Simulation summary

At the hybrid DFT (HSE06) level, the (100) surface plane of cubic perovskite CdRbF3 (top layer a half layer of RbF, then CdF2, from the bulk band edges) shows a conduction band minimum below the vacuum level of 2.02 eV. According to DFT (r2SCAN), the (100) surface of Na(H3PO4)(H2PO4) (space group P21/c) (ending in Na over O, from the bulk band edges) has a conduction band minimum below the vacuum level of 1.32 eV. According to hybrid DFT (HSE06), the (010) surface plane of Na3YC3O9 (space group Ama2, #40) (top layer 2 O, then 2 O and 2 O, from the bulk band edges) has a conduction band minimum below the vacuum level of 1.25 eV. According to hybrid DFT (HSE06), the (101) surface plane of Ti2Sr3O5F4 (space group I4/mmm, #139) (top layer F, then Sr, from the bulk band edges) has a conduction band minimum below the vacuum level of 2.94 eV. At the hybrid DFT (HSE06) level, the (101) surface of tetragonal CsPb2Cl5 (space group I4/mcm) (ending in half a plane of Cl over Cl and Pb, from the bulk band edges) shows a conduction band minimum below the vacuum level of 2.62 eV. At the hybrid DFT (HSE06) level, the (110) surface plane of PdK2As2 (space group Cmcm, #63) (top layer K, then As, from the bulk band edges) shows a conduction band minimum below the vacuum level of 1.00 eV. According to hybrid DFT (HSE06), the (001) surface plane of Ga2CuAsTe2 (space group I-4m2, #119) (top layer a half layer of Cu, then Te, from the bulk band edges) has a conduction band minimum below the vacuum level of 3.84 eV. At the hybrid DFT (HSE06) level, the (10-1) surface plane of RhScO3 (space group P2_1/c, #14) (top layer a half layer of O, then Sc, from the bulk band edges) shows a conduction band minimum below the vacuum level of 2.81 eV. According to hybrid DFT (HSE06), the (20-1) surface plane of Cr2CoSe4 (space group C2/m, #12) (top layer Se, then Cr, from the bulk band edges) has a conduction band minimum below the vacuum level of 4.37 eV. At the DFT (r2SCAN) level, the (100) surface plane of Cr2MgSe4 (space group Fd-3m, #227) (top layer a half layer of Mg, then 2 Se, from the bulk band edges) shows a conduction band minimum below the vacuum level of 4.64 eV. At the hybrid DFT (HSE06) level, the (10-1) surface plane of Ca3Si2As4 (space group P2_1/c, #14) (top layer Si, then SiAs, from the bulk band edges) shows a conduction band minimum below the vacuum level of 3.03 eV. According to hybrid DFT (HSE06), the (010) surface plane of ZnMgS2 (space group Pna2_1, #33) (top layer ZnMgS2, then ZnMgS2, pattern: 2 of 2 that end so, from the bulk band edges) has a conduction band minimum below the vacuum level of 2.94 eV. According to DFT (r2SCAN), the (321) surface of La2NbO5 (space group I4/m) (ending in O over O and LaNbO, from the bulk band edges) has a conduction band minimum below the vacuum level of 3.73 eV. According to hybrid DFT (HSE06), the (110) surface of Zn3WN4 (space group Pmn21) (ending in Zn over N and Zn, from the bulk band edges) has a conduction band minimum below the vacuum level of 2.26 eV. According to DFT (r2SCAN), the (100) surface plane of Cu2BaSi2O7 (space group Pnma, #62) (top layer O, then a half layer of Ba2Si4, 2 O and 2 O, from the bulk band edges) has a conduction band minimum below the vacuum level of 3.85 eV. At the DFT (r2SCAN) level, the (001) surface plane of Mg2Te3O8 (space group C2/c, #15) (top layer O, then Te, from the bulk band edges) shows a conduction band minimum below the vacuum level of 2.32 eV. According to hybrid DFT (HSE06), the (021) surface of SmBr3 (space group Cmcm) (ending in Br over Sm, from the bulk band edges) (remark: 4f levels left out) has a conduction band minimum below the vacuum level of 3.98 eV. At the DFT (r2SCAN) level, the (001) surface plane of Ba2Ge (space group Pnma, #62) (top layer Ba, then Ge, from the bulk band edges) shows a conduction band minimum below the vacuum level of 1.77 eV. At the hybrid DFT (HSE06) level, the (011) surface plane of ZnSO4·H2O (space group C2/c, #15) (top layer O, then 2 O, from the bulk band edges) shows a conduction band minimum below the vacuum level of 2.39 eV. At the r²SCAN+rVV10 level, the (010) surface plane of As2S3O12 (space group P2_1/c, #14) (top layer O (out of AsO3), then SO (out of SO4), O (out of SO3), AsO2 (out of AsO3), a half layer of As2O2, O (out of AsO3), SO, SO2 (out of SO3), 3 O (out of SO4), SO4, SO3, SO, AsO2 (out of AsO3) and As2O2, from the bulk band edges) shows a conduction band minimum below the vacuum level of 3.44 eV. According to hybrid DFT (HSE06), the (101) surface plane of MgCu2GeSe4 (space group I-42m, #121) (top layer Se, then Ge, from the bulk band edges) has a conduction band minimum below the vacuum level of 4.71 eV. According to r²SCAN+rVV10, the (010) surface of Ag2CdSnTe3S (space group Cm) (ending in CdSnTeS over Ag, from the bulk band edges) has a conduction band minimum below the vacuum level of 4.99 eV. At the hybrid DFT (HSE06) level, the (010) surface plane of α-WSnO4 (top layer a half layer of Sn, then O, from the bulk band edges) shows a conduction band minimum below the vacuum level of 3.36 eV. At the DFT (r2SCAN) level, the (110) surface of Ba2PtO3 (space group Immm) (ending in half a plane of O over Ba2PtO2, from the bulk band edges) shows a conduction band minimum below the vacuum level of 3.25 eV. At the hybrid DFT (HSE06) level, the (110) surface plane of full-Heusler AlVFe2 (top layer AlVFe2, then AlVFe2, from the bulk band edges) shows a conduction band minimum below the vacuum level of 4.19 eV. At the r²SCAN+rVV10 level, the (001) surface of Cd4Te3Se (space group Pmm2) (ending in half a plane of Cd over TeSe, from the bulk band edges) shows a conduction band minimum below the vacuum level of 4.38 eV. At the hybrid DFT (HSE06) level, the (001) surface plane of Al2ZnSe3S (space group P1, #1) (top layer a half layer of Al, then 2 Se, from the bulk band edges) shows a conduction band minimum below the vacuum level of 3.49 eV. At the hybrid DFT (HSE06) level, the (001) surface plane of Cd2TeS (space group I-42d, #122) (top layer a half layer of Cd, then TeS, from the bulk band edges) shows a conduction band minimum below the vacuum level of 4.09 eV. At the DFT (r2SCAN) level, the (001) surface of Cu2CdSiTe2S2 (space group C2) (ending in half a plane of Cd over Te, from the bulk band edges) shows a conduction band minimum below the vacuum level of 3.71 eV. According to hybrid DFT (HSE06), the (001) surface of β-ZnP2 (space group P21/c) (ending in P over P and ZnP, from the bulk band edges) has a conduction band minimum below the vacuum level of 3.99 eV. At the DFT (r2SCAN) level, the (100) surface of FeSi64 (space group P-43m) (ending in 7 Si (out of 8 Si) over FeSi8, from the bulk band edges) shows a conduction band minimum below the vacuum level of 4.32 eV. According to DFT (r2SCAN), the (10-11) surface plane of ZnBa2TeO6 (space group R-3m, #166) (top layer a half layer of Te, then ZnO2, from the bulk band edges) has a conduction band minimum below the vacuum level of 2.73 eV.